First-principles data

Crystal  Space group  System  Theory  Average volume per atom [Å³/atom]
MgCd2HgTe4  P-42m  at 1 GPa  HSE06 hybrid DFT  34.1